DFT results

Q: What does a collision-limit estimate on ωB97M(2)//PBE0-D3(BJ) give for the gas-phase reaction Y(triaz)3 → Y(triaz)2 + triaz (triaz: 1,3-diisopropyltriazenido) (remark: not checked against measurements; the functionals disagree widely)?
A: The log10 k∞ (s⁻¹), upper bound, 200 °C is -32.3, the log10 k∞ (s⁻¹), upper bound, 300 °C is -22.5 and the log10 k∞ (s⁻¹), upper bound, 400 °C is -15.6.

Task: estimate the a collision-limit estimate on ωB97M-V//PBE0-D3(BJ) result for the gas-phase reaction MoO2Cl2(SMe2) → MoO2Cl2 + Me2S (remark: not checked against measurements; at the collision or kT/h limit).
Answer: log10 k∞ (s⁻¹), upper bound, 300 °C 13.1

Q: What does a collision-limit estimate on CCSD(T)//PBE0-D3(BJ) give for the gas-phase reaction WHCl5 → WCl5 + H (remark: not checked against measurements; spin-orbit coupling is treated only roughly)?
A: The log10 k∞ (s⁻¹), upper bound, 200 °C is 0.6, the log10 k∞ (s⁻¹), upper bound, 300 °C is 3.3 and the log10 k∞ (s⁻¹), upper bound, 400 °C is 5.1.

Q: What does a collision-limit estimate on PBE0-D3(BJ) give for the gas-phase reaction B(NMe2)2(OH) → B(NMe2)(OH) + NMe2 (remark: not checked against measurements)?
A: The log10 k∞ (s⁻¹), upper bound, 200 °C is -28.2, the log10 k∞ (s⁻¹), upper bound, 300 °C is -19.8 and the log10 k∞ (s⁻¹), upper bound, 400 °C is -13.9.

Q: What does a collision-limit estimate on PBE0-D3(BJ) give for the gas-phase reaction MoCl → Mo + Cl (remark: not checked against measurements)?
A: The log10 k∞ (s⁻¹), upper bound, 200 °C is -26.0, the log10 k∞ (s⁻¹), upper bound, 300 °C is -18.9 and the log10 k∞ (s⁻¹), upper bound, 400 °C is -14.0.

Q: What does a collision-limit estimate on r2SCAN-D4//PBE0-D3(BJ) give for the gas-phase reaction Zr(OH)4 → Zr(OH)3 + OH (remark: not checked against measurements)?
A: The log10 k∞ (s⁻¹), upper bound, 200 °C is -39.4, the log10 k∞ (s⁻¹), upper bound, 300 °C is -29.7 and the log10 k∞ (s⁻¹), upper bound, 400 °C is -22.9.

Q: What does a collision-limit estimate on r2SCAN-D4//PBE0-D3(BJ) give for the gas-phase reaction ZnF(OH) → ZnF + OH (remark: not checked against measurements)?
A: The log10 k∞ (s⁻¹), upper bound, 200 °C is -26.1, the log10 k∞ (s⁻¹), upper bound, 300 °C is -18.5 and the log10 k∞ (s⁻¹), upper bound, 400 °C is -13.2.

Task: estimate the a collision-limit estimate on CCSD(T)//PBE0-D3(BJ) result for the gas-phase reaction SnCl2(NHMe2) → SnCl2 + HNMe2 (remark: not checked against measurements).
Answer: log10 k∞ (s⁻¹), upper bound, 200 °C 6.0, log10 k∞ (s⁻¹), upper bound, 300 °C 8.1 and log10 k∞ (s⁻¹), upper bound, 400 °C 9.7

Task: estimate the a collision-limit estimate on PBE0-D3(BJ) result for the gas-phase reaction LaCp2Me → LaCp2 + Me (remark: not checked against measurements).
Answer: log10 k∞ (s⁻¹), upper bound, 200 °C -11.4, log10 k∞ (s⁻¹), upper bound, 300 °C -6.6 and log10 k∞ (s⁻¹), upper bound, 400 °C -3.2

Q: What does a collision-limit estimate on ωB97M-V//PBE0-D3(BJ) give for the gas-phase reaction Si(SiH3)(OMe)3 → Si(OMe)3 + SiH3 (remark: not checked against measurements)?
A: The log10 k∞ (s⁻¹), upper bound, 200 °C is -19.4, the log10 k∞ (s⁻¹), upper bound, 300 °C is -12.9 and the log10 k∞ (s⁻¹), upper bound, 400 °C is -8.3.

Q: What does a collision-limit estimate on CCSD(T)//PBE0-D3(BJ) give for the gas-phase reaction [GaH2(OiPr)]2 → 2 GaH2(OiPr) (remark: not checked against measurements)?
A: The log10 k∞ (s⁻¹), upper bound, 200 °C is -1.4, the log10 k∞ (s⁻¹), upper bound, 300 °C is 2.4 and the log10 k∞ (s⁻¹), upper bound, 400 °C is 5.1.

Task: estimate the a collision-limit estimate on PBE0-D3(BJ) result for the gas-phase reaction Ni(CO)3(py) → Ni(CO)2(py) + CO (py: pyridine) (remark: not checked against measurements).
Answer: log10 k∞ (s⁻¹), upper bound, 200 °C 5.3, log10 k∞ (s⁻¹), upper bound, 300 °C 7.3 and log10 k∞ (s⁻¹), upper bound, 400 °C 8.8

Task: estimate the a collision-limit estimate on ωB97M(2)//PBE0-D3(BJ) result for the gas-phase reaction Ta(NEt)Et3 → Ta(NEt)Et2 + Et (remark: not checked against measurements).
Answer: log10 k∞ (s⁻¹), upper bound, 200 °C -15.1, log10 k∞ (s⁻¹), upper bound, 300 °C -9.1 and log10 k∞ (s⁻¹), upper bound, 400 °C -4.8

Task: estimate the a collision-limit estimate on r2SCAN-D4//PBE0-D3(BJ) result for the gas-phase reaction ReF → Re + F (remark: not checked against measurements; a ground state's spin is unsure).
Answer: log10 k∞ (s⁻¹), upper bound, 200 °C -32.6, log10 k∞ (s⁻¹), upper bound, 300 °C -24.3 and log10 k∞ (s⁻¹), upper bound, 400 °C -18.5

Task: estimate the a collision-limit estimate on ωB97M-V//PBE0-D3(BJ) result for the gas-phase reaction WCl5I → WCl5 + I (remark: not checked against measurements; unsure, as CCSD(T) disagrees; spin-orbit coupling is treated only roughly; at the collision or kT/h limit).
Answer: log10 k∞ (s⁻¹), upper bound, 200 °C 13.0, log10 k∞ (s⁻¹), upper bound, 300 °C 13.1 and log10 k∞ (s⁻¹), upper bound, 400 °C 13.1

Task: estimate the a collision-limit estimate on CCSD(T)//PBE0-D3(BJ) result for the gas-phase reaction InCl(OiPr)2 → InCl(OiPr) + OiPr (remark: not checked against measurements).
Answer: log10 k∞ (s⁻¹), upper bound, 200 °C -13.6, log10 k∞ (s⁻¹), upper bound, 300 °C -7.7 and log10 k∞ (s⁻¹), upper bound, 400 °C -3.5

Q: What does a collision-limit estimate on r2SCAN-D4//PBE0-D3(BJ) give for the gas-phase reaction Sn(iPr-fmd)2 → Sn(iPr-fmd) + iPr-fmd (iPr-fmd: N,N'-diisopropylformamidinato) (remark: not checked against measurements)?
A: The log10 k∞ (s⁻¹), upper bound, 200 °C is -10.2, the log10 k∞ (s⁻¹), upper bound, 300 °C is -4.7 and the log10 k∞ (s⁻¹), upper bound, 400 °C is -0.8.

Q: What does a collision-limit estimate on PBE0-D3(BJ) give for the gas-phase reaction Pd(PF3)4 → Pd(PF3)3 + PF3 (remark: not checked against measurements; at the collision or kT/h limit)?
A: The log10 k∞ (s⁻¹), upper bound, 300 °C is 13.1.

Q: What does a collision-limit estimate on r2SCAN-D4//PBE0-D3(BJ) give for the gas-phase reaction InMe2(NH2) → InMe(NH2) + Me (remark: not checked against measurements)?
A: The log10 k∞ (s⁻¹), upper bound, 200 °C is -8.0, the log10 k∞ (s⁻¹), upper bound, 300 °C is -3.4 and the log10 k∞ (s⁻¹), upper bound, 400 °C is -0.1.

Q: What does a collision-limit estimate on ωB97M(2)//PBE0-D3(BJ) give for the gas-phase reaction AlCl2(NMe2) → AlCl2 + NMe2 (remark: not checked against measurements)?
A: The log10 k∞ (s⁻¹), upper bound, 200 °C is -23.8, the log10 k∞ (s⁻¹), upper bound, 300 °C is -16.2 and the log10 k∞ (s⁻¹), upper bound, 400 °C is -10.9.

Task: estimate the a collision-limit estimate on r2SCAN-D4//PBE0-D3(BJ) result for the gas-phase reaction YCp3(OMe2) → YCp3 + Me2O (remark: not checked against measurements; at the collision or kT/h limit).
Answer: log10 k∞ (s⁻¹), upper bound, 300 °C 13.1

Task: estimate the a collision-limit estimate on CCSD(T)//PBE0-D3(BJ) result for the gas-phase reaction Te(NH2)2 → Te(NH2) + NH2 (remark: not checked against measurements).
Answer: log10 k∞ (s⁻¹), upper bound, 200 °C -7.0, log10 k∞ (s⁻¹), upper bound, 300 °C -2.6 and log10 k∞ (s⁻¹), upper bound, 400 °C 0.4

Task: estimate the a collision-limit estimate on CCSD(T)//PBE0-D3(BJ) result for the gas-phase reaction SeI2 → SeI + I (remark: not checked against measurements; spin-orbit coupling is treated only roughly).
Answer: log10 k∞ (s⁻¹), upper bound, 200 °C -0.2, log10 k∞ (s⁻¹), upper bound, 300 °C 2.6 and log10 k∞ (s⁻¹), upper bound, 400 °C 4.5

Task: estimate the a collision-limit estimate on PBE0-D3(BJ) result for the gas-phase reaction Be(NEtMe)2 → Be(NEtMe) + NEtMe (remark: not checked against measurements).
Answer: log10 k∞ (s⁻¹), upper bound, 200 °C -25.3, log10 k∞ (s⁻¹), upper bound, 300 °C -17.3 and log10 k∞ (s⁻¹), upper bound, 400 °C -11.8